According to PET-MAD-S 1.6+D3(BJ) (machine-learned potential), Ba$_2$PbSnF$_8$ [No. 99] has a cell volume per atom of 17 Å³ per atom.
According to BLYP, SrNi2As2 [P4/nmm] has an electronic density of states near the Fermi level (within about 0.2 eV) of 0.641 states/eV per atom.